Q: What does optB88-vdW//r2SCAN+rVV10 give for the reaction CHO2* + H2O → HCOOH + OH* at a full inhibitor layer of HCOOH (bound by HCOOH → CHO2* + ½ H2; 7.4 per nm²) on clean W(110) surface (surface cell area 1.48 nm²) (remark: r2SCAN+rVV10 missed its lab check on layers' densities and losses)?
A: The activation barrier (from the adsorbed state) is 0.70 eV, the transition-state energy (relative to the separated reactants) is 0.11 eV, the reaction energy (from the separated reactants to the adsorbed products) is 0.00 eV, the reaction energy (from the separated reactants to the separated products) is 1.21 eV, the reaction energy (from the separated reactants to the separated products, with the surface annealed) is 0.99 eV and the desorption energy of the gaseous product is 1.22 eV.

Q: What does transition-state theory on rev-vdW-DF2//r2SCAN+rVV10 give for the reaction Ge-H* + MoCl5 → Ge-MoCl4* + HCl on Si0.5Ge0.5(100) with Si-OH and Ge-H on every dimer, zigzagging between the two sides of the row (10 Pa gas pressure, 1.22 nm² cell) (remark: this method missed its lab check on sticking probabilities; a higher saddle may lie on the way; an unconfirmed saddle; one random arrangement of the alloy; with estimated vibrations)?
A: The log10 of the net rate per site in s⁻¹, ignoring competing reactions (150 °C) is 3.4, the log10 of the net rate per site in s⁻¹, ignoring competing reactions (250 °C) is 4.1, the log10 of the net rate per site in s⁻¹, ignoring competing reactions (350 °C) is 3.9 and the log10 of the net rate per site in s⁻¹, ignoring competing reactions (450 °C) is 3.6.

Task: estimate the transition-state theory on rev-vdW-DF2//r2SCAN+rVV10 result for the reaction MoO2Br2 → MoO2Br* + Br* at a full inhibitor layer of butanethiol (bound by BuSH → C4H9S* + ½ H2; 5.9 per nm²) on bare Mo(110) (1.54 nm² cell, gas at 10 Pa) (remark: not checked against measurements; from a constrained structure, not a true saddle; the inhibitors move aside, over an unknown barrier; the top may be a constrained point on the way into the layer; with estimated vibrations).
Answer: log10 of the reaction probability per collision (400 °C) -17.1

Q: What does transition-state theory on rev-vdW-DF2//r2SCAN+rVV10 give for the reaction CoCp(CO)2 → Co(C5H5)(CO)* + CO* (CoCp(CO)2 = dicarbonyl(cyclopentadienyl)cobalt) on clean Cu(111) surface (10 Pa gas pressure, 0.88 nm² cell) (remark: this method missed its lab check on sticking probabilities; a structure isn't fully relaxed)?
A: The Arrhenius activation energy of the reaction from the adsorbed state (250 °C) is 0.30 eV, the log10 of the rate constant of the reaction from the adsorbed state in s⁻¹ (250 °C) is 10.2, the log10 of the reverse rate constant in s⁻¹ (250 °C) is 8.1 and the log10 of the forward rate per site in s⁻¹, ignoring the reverse reaction (250 °C) is 4.1.

Q: What does transition-state theory on r2SCAN+rVV10 give for the reaction O-H* + RuCp2 → O-Ru(C5H5)* + CpH (RuCp2 = bis(cyclopentadienyl)ruthenium) on hydroxylated rutile SnO2(110), with 4.7 terminal OH and 4.7 bridging OH per nm² (1.29 nm² cell, gas at 10 Pa) (remark: this method missed its lab check on sticking probabilities; an electron probably moves on adsorption; other bonds change too; sensitive to the slab's thickness)?
A: The log10 of the net rate per site in s⁻¹, ignoring competing reactions (150 °C) is -16.9, the log10 of the net rate per site in s⁻¹, ignoring competing reactions (250 °C) is -12.8, the log10 of the net rate per site in s⁻¹, ignoring competing reactions (350 °C) is -10.0 and the log10 of the net rate per site in s⁻¹, ignoring competing reactions (450 °C) is -8.1.

Q: What does HSE06-D3(BJ)//r2SCAN+rVV10 give for the reaction O-H* + Ru(tmm)(CO)3 → O-Ru(CO)3(tmm·H)* (Ru(tmm)(CO)3 = tricarbonyl(trimethylenemethane)ruthenium) at a full inhibitor layer of butylphosphonic acid (bound by BuPO3H2 → PC4H10O3* + H*; 2.8 per nm²), less one molecule per cell, on wz-CoO(0001) with 5.7 bridging OH nm⁻², as a model of the native oxide on cobalt (surface cell area 1.40 nm²) (remark: not checked against measurements; the reference layer relaxed to a lower form)?
A: The transition-state energy (relative to the separated reactants) is 0.84 eV, the activation barrier (from the adsorbed state) is 1.82 eV, the shift of the transition-state energy by the inhibitor (inhibited less uninhibited surface, each at its best site) is 0.47 eV and the reaction energy (from the separated reactants to the adsorbed products) is -0.34 eV.

Task: estimate the transition-state theory on optB88-vdW//r2SCAN+rVV10 result for the reaction [C2H6N]* + Ru(EtCp)2 → EtCp* + [C2H6N]Ru(EtCp) (Ru(EtCp)2 = bis(ethylcyclopentadienyl)ruthenium) at a full inhibitor layer of (dimethylamino)trimethylsilane (bound by SiMe3(NMe2) → SiC3H9* + C2H6N*; 0.7 per nm²) on dried a-SiO2 with strained, exposed Si sites and 1.4 free OH/nm² (10 Pa gas pressure, 1.45 nm² cell) (remark: not checked against measurements; a higher saddle may lie on the way; from a constrained structure, not a true saddle; one patch of a glass that a learned potential made; the slab has a lower form; with estimated vibrations).
Answer: log10 of the net rate per site in s⁻¹, ignoring competing reactions (150 °C) -40.7, log10 of the net rate per site in s⁻¹, ignoring competing reactions (250 °C) -32.9 and log10 of the net rate per site in s⁻¹, ignoring competing reactions (350 °C) -28.2

Q: What does r2SCAN+rVV10 give for bis(ethylcyclopentadienyl)ruthenium adsorbed on a full inhibitor layer of phenylphosphonic acid (bound by PhPO3H2 → PC6H6O3* + ½ H2; 4.5 per nm²), less one molecule per cell, on clean TiN(100) surface (surface cell area 1.78 nm²) (remark: not checked against measurements)?
A: The molecular adsorption energy (negative if bound) is -0.71 eV.

Task: estimate the transition-state theory on HSE06-D3(BJ)//r2SCAN+rVV10 result for the reaction N-H* + Ru(tmm)(CO)3 → N-Ru(CO)3(tmm·H)* (Ru(tmm)(CO)3 = tricarbonyl(trimethylenemethane)ruthenium) at a full inhibitor layer of octylphosphonic acid (bound by OctPO3H2 + NH2* → PC8H18O3* + NH3; 4.3 per nm²), less one molecule per cell, on amorphous Si3N4 with 4.3 NH2 and 4.3 NH per nm² (1.16 nm² cell, gas at 10 Pa) (remark: not checked against measurements; a lower path may exist; energies may be too low, as the slab itself rearranged; from a constrained structure, not a true saddle; its edge-sharing tetrahedra may be unusually reactive; one patch of a glass that a learned potential made; the reference layer relaxed to a lower form; the slab has a lower form; with estimated vibrations).
Answer: log10 of the rate constant of the reaction from the adsorbed state in s⁻¹ (250 °C) -43.8

Task: estimate the transition-state theory on ωB97M-V//r2SCAN+rVV10 result for tricarbonyl(trimethylenemethane)ruthenium adsorbed on H-terminated Ge(100)-(2×1), one H per surface dimer atom (surface cell area 1.28 nm²) (remark: not checked against measurements).
Answer: log10 of the rate constant of molecular desorption in s⁻¹ (150 °C) 11.9 and log10 of the rate constant of molecular desorption in s⁻¹ (250 °C) 12.9

Task: estimate the transition-state theory on rev-vdW-DF2//r2SCAN+rVV10 result for the reaction Ru(EtCp)2 → Ru(EtCp)* + EtCp* (Ru(EtCp)2 = bis(ethylcyclopentadienyl)ruthenium) on (-111) facet of monoclinic HfO2 bearing 2.3 terminal and 2.3 bridging hydroxyl (OH) groups per square nanometer (10 Pa gas pressure, 1.31 nm² cell) (remark: this method missed its lab check on sticking probabilities; with estimated vibrations).
Answer: log10 of the rate constant of the reaction from the adsorbed state in s⁻¹ (250 °C) -11.5

Task: estimate the transition-state theory on r2SCAN+rVV10 result for bis(ethylcyclopentadienyl)ruthenium adsorbed on amorphous-like RuO2 layer on Ru(0001) with 3.8 surface OH per nm² (modelling Ru's native oxide) (surface cell area 1.57 nm²) (remark: not checked against measurements; one patch of a glass that a learned potential made).
Answer: Arrhenius activation energy of molecular desorption (250 °C) 1.18 eV, log10 of the prefactor of molecular desorption in s⁻¹ (250 °C) 17.4, log10 of the rate constant of molecular desorption in s⁻¹ (150 °C) 3.3, log10 of the rate constant of molecular desorption in s⁻¹ (250 °C) 6.0, log10 of the rate constant of molecular desorption in s⁻¹ (350 °C) 7.8 and log10 of the rate constant of molecular desorption in s⁻¹ (450 °C) 9.1

Q: What does transition-state theory on optB88-vdW//r2SCAN+rVV10 give for the reaction Ru(acac)3 → Ru(acac)2* + acac* (Ru(acac)3 = tris(acetylacetonato)ruthenium) at a full inhibitor layer of aniline (bound by aniline → C6H6N* + ½ H2; 1.9 per nm²) on clean Ru(0001) surface (10 Pa gas pressure, 1.57 nm² cell) (remark: not checked against measurements; an unconfirmed saddle; its electronic state is in doubt; the product can fall back, so it assumes a further step that takes 1 s; with estimated vibrations)?
A: The log10 of the net rate per site in s⁻¹, ignoring competing reactions (150 °C) is -14.1, the log10 of the net rate per site in s⁻¹, ignoring competing reactions (250 °C) is -14.9 and the log10 of the net rate per site in s⁻¹, ignoring competing reactions (350 °C) is -15.5.

Task: estimate the r2SCAN+rVV10 result for the reaction Hf(NEtMe)4 → Hf(NEtMe)3* + NEtMe* (Hf(NEtMe)4 = tetrakis(ethylmethylamido)hafnium) on a-InGaZnO4 with a surface OH coverage of 6.9 per nm² (surface cell area 2.33 nm²) (remark: one patch of a glass that a learned potential made; the slab has a lower form).
Answer: length of the new Hf-O bond in the product 2.17 Å and length of the new N-Zn bond in the product 2.13 Å

Task: estimate the r2SCAN+rVV10 result for the reaction [C4H7O]* + MoCl5 → Cl* + [C4H7O]MoCl4* at a full inhibitor layer of butanal (bound by butanal → C4H7O* + ½ H2; 6.1 per nm²), less one molecule per cell, on clean Co(0001) surface (surface cell area 1.47 nm²) (remark: not checked against measurements; the reference layer relaxed to a lower form; the top may be a constrained point on the way into the layer).
Answer: transition-state energy (relative to the separated reactants) -0.95 eV

Q: What does ωB97M-V//r2SCAN+rVV10 give for H2 adsorbed on amorphous Al2O3 with 7.2 OH per nm², carrying the product of Mo(MeCp)(CO)2(NO) → Mo(MeCp)(CO)(NO)* + CO (surface cell area 1.11 nm²) (remark: not checked against measurements; one patch of a glass that a learned potential made; the slab has a lower form)?
A: The molecular adsorption energy (negative if bound) is -0.14 eV.